{"compound": "Sb₄Se₃Te₃", "system": "2D form", "method": "HSE", "computed largest spacing between adjacent energy levels near the Fermi level [eV]": 0.945, "computed energy gap between occupied and unoccupied states [eV]": 0.945}
{"compound": "MgCd₃Te₄", "space_group": "Cm, #8", "system": "As_Te center (site 3 of 4), 1 in 24", "method": "GGA-PBEsol", "computed largest spacing between adjacent energy levels near the Fermi level [eV]": 0.953, "computed energy gap between occupied and unoccupied states [eV]": 0.000}
{"compound": "ScAl₅N₆", "space_group": "P3m1, #156", "system": "V_Al[0] center (site 4 of 5), 48-atom cell", "method": "r2SCAN+rVV10", "computed largest spacing between adjacent energy levels near the Fermi level [eV]": 0.729, "computed energy gap between occupied and unoccupied states [eV]": 0.729}
{"compound": "WMo₃Se₇Te", "space_group": "Pm, #6", "system": "W_Mo[0] center (next to 6 Se), 24-atom cell", "method": "DFT-LDA", "computed largest spacing between adjacent energy levels near the Fermi level [eV]": 0.797, "computed energy gap between occupied and unoccupied states [eV]": 0.797}
{"compound": "Zn₂V₃O₈", "space_group": "C2/m, #12", "method": "HISS", "remark": "doubtful", "computed largest spacing between adjacent energy levels near the Fermi level [eV]": 2.934}
{"compound": "Cs₂BaSn₂Te₄", "space_group": "C2/m, #12", "method": "TASK", "computed largest spacing between adjacent energy levels near the Fermi level [eV]": 1.400, "computed energy gap between occupied and unoccupied states [eV]": 1.400}
{"compound": "stannite-type Cu₂HgGeS₄", "method": "N12", "computed largest spacing between adjacent energy levels near the Fermi level [eV]": 0.421, "computed energy gap between occupied and unoccupied states [eV]": 0.421, "expt.": "Cu2HgGeS4 (high-temperature orthorhombic, Pmn21): band gap 1.6 eV"}
{"compound": "Hg₃ZnSTe₃", "space_group": "R3m, #160", "system": "Li_Zn center, 1 in 4", "method": "r²SCAN", "computed largest spacing between adjacent energy levels near the Fermi level [eV]": 0.279, "computed energy gap between occupied and unoccupied states [eV]": 0.000}